DFT results

TaCrGe (space group P-62m) was studied in PET-OMat-S (machine-learned potential), where its elastic stiffness c44 equals 133.7 GPa, its VRH Poisson's ratio equals 0.290, its longitudinal sound speed in the polycrystalline material equals 5.459 km s⁻¹, its speed of sound (shear waves, polycrystal) equals 2.968 km s⁻¹ and its Debye temperature from elastic wave velocities equals 402.4 K.